First-principles data

Compound & Symmetry & System & Method & Remark & Result \\
\hline
monoclinic HfO2 & P21/c & Al on Hf's site next to Al on Hf's site, charge -1, spin 1/2, about C1 symmetry, nucleus: Al with 4 O at 1.84 to 1.88 Å, part of the defect, 2.62 Å from the atom with the most spin & PBEsol on HSE06 geometries & this charge is never the stable one; the isotropic part lacks core polarization & isotropic ²⁷Al HFCC -12.0 MHz; ²⁷Al dipolar hyperfine coupling b (A$_∥$ = a$_{iso}$ + 2b) 0.47 MHz \\
pristine Cu(111) & - & C atom (bonded to 2 H, C and Si) of intact adsorbed (3-aminopropyl)triethoxysilane, coverage 0.67 per nm² & r²SCAN ΔSCF on r²SCAN+rVV10 geometries & not checked against measurements & core-level C 1s binding-energy shift (relative to C bonded to 2 H, C and Si in gaseous APTES, after adding the adsorbate-free surface's work function) -0.22 eV; initial-state part of the C 1s shift (relative to C bonded to 2 H, C and Si in gaseous APTES, after adding the adsorbate-free surface's work function) 1.36 eV; final-state (screening) part of the C 1s shift (relative to C bonded to 2 H, C and Si in gaseous APTES, after adding the adsorbate-free surface's work function) -1.58 eV \\
monoclinic ZrO2 & P21/c & Ge on Zr's site next to Y on Zr's site, in its lowest form at each charge & HSE06 hybrid DFT & the pair may not be bound; not checked against measurements & change in defect formation energy at -1.5% volumetric strain under hydrostatic deformation, charge state -3, Fermi level at the VBM 322 meV; change in defect formation energy at +1.5% volumetric strain under hydrostatic deformation, charge state -3, Fermi level at the VBM -279 meV; change in defect formation energy at -2% biaxial strain in the (001) plane for charge state -3, with the Fermi level at the VBM 740 meV; change in defect formation energy at +2% biaxial strain in the (001) plane for charge state -3, with the Fermi level at the VBM -670 meV; ΔE^f (q = -3, E$_F$ = E$_v$, σ ∥ [100], ε = -1%) 196 meV; ΔE^f (q = -3, E$_F$ = E$_v$, σ ∥ [100], ε = +1%) -200 meV \\
trimethylsilylated α-cristobalite SiO$_2$(101) (2.4 OSiMe3/nm², 2.4 OH/nm²) & - & C atom (in COS; bonded to O and S, and to C of the surface) of reacted COS (turned into C2H3OS (with CH3 from the slab, on Si)), coverage 0.61 per nm² & r²SCAN on r²SCAN+rVV10 geometries & one of several forms of this termination; other products may be lower & initial-state Bader charge of C (no core hole) 0.24 e \\
monoclinic Ga$_2$O$_3$ & - & magnesium–chlorine complex (Mg$_\text{Ga}$–Cl$_\text{O}$), in its lowest form at each charge & HSE06 hybrid DFT & the supercell may bias an open shell's anisotropy; not checked against measurements & rate of change of the formation energy with equibiaxial tensile strain in (001), charge +1, Fermi level at the top of the valence band -158 meV/%; formation energy change per unit tensile strain under [100] uniaxial stress, q = +1, E$_F$ at the valence band maximum -24 meV/% \\
reactant-side complex (gas-phase ligand exchange, MoH$_3$Cl + AlH$_3$ → MoH$_4$ + AlH$_2$Cl) & - & triplet & r²SCAN-D4//ωB97X-D3(BJ) & not checked against measurements & enthalpy minus the summed enthalpies of the isolated reactants, all at 298 K -169.4 kJ/mol \\
outward diffusion of H at the TiN(100) surface & - & the most weakly bound atom of an adsorbed layer of 9.8 H atoms/nm² (7 per cell), with the others left on the surface, from its most stable site 2.15 to 4.3 Å deep to that up to 2.15 Å deep, no tunneling & BEEF-vdW + harmonic transition-state theory on rescaled rev-vdW-DF2 geometries and vibrations & not checked against measurements & rate constant at 200 °C expressed as log₁₀(k/s⁻¹) 9.1; rate constant at 300 °C expressed as log₁₀(k/s⁻¹) 9.9; rate constant at 400 °C expressed as log₁₀(k/s⁻¹) 10.4 \\
bare (10$\bar{1}$0) face of GaN & - & surface Ga atom (bonded to 3 N, and to Br of the adsorbate; 0.2 Å below the adsorbate-free surface's top heavy atom) beside intact adsorbed HBr, coverage 1.01 per nm² & HSE06 ΔSCF on r²SCAN+rVV10 geometries & its lab check passed, but had no case like this; its calibration, in a metal, may not carry over; at best metastable, as a reacted form is lower & Ga 2p3/2 BE (vs. E$_{vac}$ of the adsorbate-free surface, one-point calibration to experiment) 1122.16 eV \\
zinc interstitial close to the amorphous Al$_2$O$_3$/amorphous InGaZn$_4$O$_7$ interface & - & 1.9 Å into the amorphous InGaZn4O7 from interface 1, bonded to 4 O at charge +2 & HSE06 hybrid DFT & one site in one model; the defect moves or rebonds away from this site & net spin polarization N↑ − N↓ in charge state +2 0.00 μ_B; d(Zn–O), shortest bond of the Zn atom, q = +2 1.919 Å; net atomic charge on the Zn atom from IAO population analysis, charge state +2 1.51 e \\
hydroxylated α-Al2O3(0001), with 15.3 bridging OH per nm² & - & band of the Al-O stretch of OH bonded to two Al and Hf (one mode per cell) at the reacting site before the step O-HfCl3* + H2O → O-HfCl2(OH)* + HCl (earlier: HfCl4 binds at O-H and loses Cl as HCl), 1.4 nm² cell & rev-vdW-DF2 & not checked against measurements; less sure, as it couples to atoms that were held & integrated IR absorption intensity per cell, polarised along the surface normal 10 km/mol \\
TiO$_2$ in the rutile structure with W on 1 of the Ti sites and N on 2 of the O sites in 16 formula units & - & lowest arrangement found, stress-free, space group Fmm2, the ideal rutile cell's axes a ≤ b, single domain at 0 K and fixed strain & r²SCAN+rVV10 with PBEsol's Born charges and ε∞ & this method missed its lab check; the cell is polar, so this may be a frozen ferroelectric's response; undoped rutile TiO2 comes out much too soft & dielectric constant along b between fields of ±1 MV/cm 210; induced polarisation along the b axis at 1 MV/cm 18.51 μC/cm²; energy-storage density W at E = 1 MV/cm (E ∥ b) 7.32 J/cm³ \\
Si(100)-(2×1):H with one H on each dimer atom & - & etch step (*Si)SiBr3 + Br(g) → *Si• + SiBr4(g) (Br• breaking the last Si-Si back bond; once the site has reacted with 2 HBr), 1.18 nm² cell & RPBE//r²SCAN+rVV10 & not checked against measurements; the path was followed in a higher electronic state; without the halogen atom's spin-orbit coupling & energy of the adsorbed product state with respect to the separated reactants -2.30 eV \\
C1 Si1 & F$\bar{4}$3m & N substituting for Si at the Si-core Lomer edge dislocation, Burgers vector 1/2⟨110⟩, line along ⟨110⟩, glide plane (001), core structure: 5/7 ring, one defect per 12.3 Å of line & r2SCAN meta-GGA & this method missed its lab check in Si; the crystal between the cell's cores is strongly sheared & segregation energy to the dislocation with E$_F$ at VBM + 0.34 eV, sign chosen so that positive means attraction 3.05 eV; segregation energy to the dislocation with E$_F$ at VBM + 1.66 eV, sign chosen so that positive means attraction 2.82 eV \\
amorphous oxide with a metal composition of In:Ga:Zn = 1:4:1 & - & hydroxyl's O at interstitial H (charge +1) & r²SCAN ΔSCF & a learned potential made the glass; without the cell's charged background, about 0.2 eV higher per unit of positive charge; some sites include a lasting rearrangement of the glass & mean O 1s core-level binding-energy shift over 32 sites (relative to the O mean in the defect-free film) 1.40 eV; O 1s chemical shift with respect to the average O 1s binding energy in the defect-free film, lowest of 32 sites 0.59 eV; highest O 1s core-level shift among 32 sites, relative to the mean O 1s binding energy of the defect-free film 2.15 eV; O 1s ⟨ΔE$_b$⟩ over the 7 sites with bonds to 2 Ga (zero at the mean O binding energy of the film without defects) 1.48 eV; O 1s core-level binding energy shift relative to the O average in the defect-free film, averaged over the 6 sites bonded to 1 Ga and 1 Zn 1.44 eV; O 1s core-level binding energy shift relative to the O average in the defect-free film, averaged over the 6 sites bonded to 1 In and 1 Ga 1.34 eV \\
β-Si$_3$N$_4$(10$\bar{1}$0) (NH$_2$: 4.5 nm⁻², NH: 4.5 nm⁻²) & - & etch step (*N)3SiF + HF(g) + NH3(g) → (*N)2SiF2 + *NH + NH3(g) (HF breaking the Si-N back bond, with NH3 as the proton's relay), 1.32 nm² cell & HSE06-D3(BJ)//r²SCAN+rVV10 & r2SCAN+rVV10 missed its lab check on barriers & barrier height ΔE‡ above the adsorbed pre-reaction complex 1.33 eV; E$_{TS}$ (relative to separated reactants) -0.08 eV; transition-state energy relative to the adsorbed products 0.59 eV \\
amorphous In-Zn oxide (In:Zn = 1:3) & - & O atom (bonded to 4 Zn; 3.81 Å from the defect) at an O vacancy (charge 0; the missing O was bonded to 1 In and 3 Zn; nearest metals In at 1.7 Å, Zn at 1.8 Å, Zn at 2.1 Å, Zn at 2.5 Å and In at 3.3 Å) & r2SCAN meta-GGA & not checked against measurements; a learned potential made the glass; it may ionize in a larger cell; with the core hole its sign may differ & initial-state O 1s core-level binding energy shift relative to the O average in the defect-free film 0.26 eV; O 1s binding energy shift without final-state effects, relative to the same atom in the absence of the defect 0.08 eV \\
N$_2$O* → NO* + N* on acac-precovered Ir(111) (3.1 acac/nm²) & - & 1.61 nm² cell, acac: acetylacetonate & harmonic transition-state theory on optB88-vdW//rev-vdW-DF2 & the same calculation in rev-vdW-DF2 missed its lab check on clean surfaces' barriers; an adsorbed state may be short-lived; the layer has a lower arrangement that the search missed; the barrier may be far too high, as the path may not begin at the reactant's lowest pose; the search may have missed a lower arrangement of the layer & log₁₀ of the forward rate constant k$_f$ (s⁻¹) at 200 °C 3.5; log₁₀ of the forward rate constant k$_f$ (s⁻¹) at 300 °C 5.2; log₁₀ of the forward rate constant k$_f$ (s⁻¹) at 400 °C 6.4 \\
dissociation of adsorbed SiI$_3$CH$_3$ into SiI$_2$CH$_3$* and I* on Si-terminated Mo$_5$Si$_3$(110) & - & - & RPBE//rev-vdW-DF2 & DFT didn't follow the whole path; the reactant is unbound in this method, so this means little & activation energy (E$_a$) relative to the adsorbed reactant state 0.32 eV \\
Ti at the Sc site in the (111)-oriented Al$_3$Sc/TiN coincidence-lattice interface with N-terminated TiN & - & one solute atom per 0.87 nm², matched at 1:4 surface cells, rotated by 0°, TiN strained by -3.4% and -3.4% & r2SCAN meta-GGA & not checked against measurements; an idealized interface, with no sites tried inside the TiN & energy change on moving the solute from a substitutional site in bulk Al$_3$Sc to the most stable segregation site -0.02 eV \\
a shorted capacitor of polar (Pca21) Hf0.5Zr0.5O2 (001) between N-ended TiN(111) electrodes & - & 8 cation planes thick, ordered alloy, rock-salt TiN strained to fit the film, abrupt single-domain model, polarization counted from cubic fluorite, with 1 O removed for each outermost cation at its top interface, polarized away from the top interface & PBEsol on r²SCAN+rVV10 geometries & the same calculation in HSE06 missed its lab check & Φ$_n$ (P pointing away from the interface) 2.03 eV; n-type SBH (polarization into the interface) 3.98 eV; Φ$_p$ (P pointing away from the interface) 2.11 eV; hole barrier Φ$_h$ at the interface with positive bound polarization charge 0.15 eV \\
first intermediate in HF-induced Si–O bond rupture in water for a Si(OH)F$_2$–OSiH$_3$ cluster representing SiO$_2$ & - & 1 further explicit water, etchant at 1 mol/L, associative path; at this point: adduct & ωB97M-V/SMD//B3LYP-D4 & - & Wiberg bond index of the Si–O bond to the leaving group 0.59; IAO charge on the central Si atom 2.01 e; leaving O atom charge (IAO) -0.95 e \\
gas-phase dissociative electron attachment e⁻ + Sc(vinyl)3 → Sc(vinyl)2⁻ (rearranged) + C2H3 & - & - & PBE0-D3(BJ)//ωB97X-D3(BJ) & not checked against measurements & thermochemical onset at 0 K 2.95 eV \\
zircon-type ZrSiO$_4$ & - & phosphorus-for-silicon substitution, charge -2, spin 1/2, about C1 symmetry, nucleus: P with 3 O at 1.65 to 1.83 Å and 1 Si at 2.45 Å, part of the defect and with the most spin & HSE06 hybrid DFT & this charge is never the stable one; the isotropic part lacks core polarization & isotropic ³¹P hyperfine coupling constant 1804 MHz; axial hyperfine parameter b of phosphorus-31 (with A∥ = a + 2b) 184 MHz \\
HfZrO4 & Pc & Al on Zr's site next to Sc on Hf's site, polar orthorhombic phase, Hf and Zr in alternate (001) planes, charge -1, spin 1/2, about C1 symmetry, nucleus: Hf with 7 O at 2.02 to 2.28 Å, 3.22 Å from the atom with the most spin & r²SCAN on HSE06 geometries & this charge is never the stable one; the isotropic part lacks core polarization & ¹⁷⁷Hf isotropic hyperfine parameter a$_{iso}$ -2.37 MHz; axial part (A∥ − A$_{iso}$)/2 of the ¹⁷⁷Hf hyperfine tensor 0.07 MHz \\
amorphous Ga-Zn oxide (Ga:Zn = 1:5) & - & O atom (bonded to 1 Ga and 3 Zn; 2.87 Å from the defect) at an O vacancy (charge 0; the missing O was bonded to 1 Ga and 3 Zn; nearest metals Ga at 1.4 Å, Zn at 1.7 Å, Zn at 2.0 Å, Zn at 2.3 Å and Zn at 3.4 Å) & r2SCAN meta-GGA & not checked against measurements; a learned potential made the glass; with the core hole its sign may differ & initial-state O 1s core-level binding energy shift relative to the O average in the defect-free film -0.49 eV; O 1s binding energy shift without final-state effects, relative to the same atom in the absence of the defect -0.20 eV \\
gas-phase dissociative ionization e⁻ + HfCl3(hmds) → HfCl2(hmds) + Cl⁺ + 2 e⁻ & - & hmds: bis(trimethylsilyl)amido & PBE0-D3(BJ)//ωB97X-D3(BJ) & not checked against measurements & thermochemical onset at 0 K 18.17 eV \\
Al at the Σ9 (114)[1-10] symmetric tilt grain boundary in bcc W & - & most stable site, one solute atom per 0.85 nm² & r2SCAN meta-GGA & - & nearest W neighbor distance of the Al solute 2.61 Å; q$_{Bader}$ of the Al solute 1.58 e; aluminum solute atomic volume from Voronoi analysis 15.2 Å³ \\
amorphous oxide with a metal composition of In:Ga:Zn = 3:1:1 & - & In atom (bonded to 5 O and 1 H; to 5 O without the defect; 1.98 Å from the defect) at interstitial H (charge -1; as H on metal; nearest metals Zn at 1.6 Å, In at 2.0 Å, In at 2.7 Å, Ga at 3.1 Å and In at 3.4 Å) & HSE06 on r²SCAN geometries & such values missed their lab check, which had only other elements; a learned potential made the glass; usually not the lowest form at this charge & ¹¹⁵In quadrupole coupling C_Q (eQV_zz/h) -190 MHz \\
bare rutile GeO$_2$(110) & - & ordered monolayer of the phosphonic acid C12H27O3P (R-PO(OH)2 → RPO3H* + H*, R = dodecyl, H* on a surface anion) & rev-vdW-DF2 & not checked against measurements; sensitive to the slab's thickness; a small difference, which magnifies errors & grafting energy per additional molecule between grafting densities of 2.80 and 3.74 nm⁻² (negative = favourable) -2.4 eV \\
one Xe atom on free-standing graphene with a 16-atom hole (four rings, fused as in pyrene) whose 10 rim atoms are replaced by O & - & - & r²SCAN+rVV10 & r2SCAN+rVV10 missed its lab check on the few such cases measured & physisorption binding energy E$_b$ (negative for a bound state) -0.145 eV \\
Ru(0001) covered by a quarter monolayer of hcp-hollow O in a (2×2) structure & - & band of the C-H stretch of CH3 bonded to N (the highest in wavenumber of 3 such; 3 modes per cell) at the reacting site after the step Ti(NMe2)4 → Ti(NMe2)3* + NMe2*, 1.0 nm² cell & rev-vdW-DF2 & not checked against measurements; the product may have lower forms & integrated IR absorption intensity per cell, polarised along the surface normal 55 km/mol \\
surface reaction CH$_3$OH_ads → CH$_3$_ads + OH_ads at the Co/Si-terminated (110) surface of CoSi$_2$ & - & - & r²SCAN+rVV10//rev-vdW-DF2 & the same calculation in rev-vdW-DF2 missed its lab check & activation energy (E$_a$) relative to the adsorbed reactant state 1.11 eV; saddle-point energy with respect to the gaseous reactant 0.32 eV \\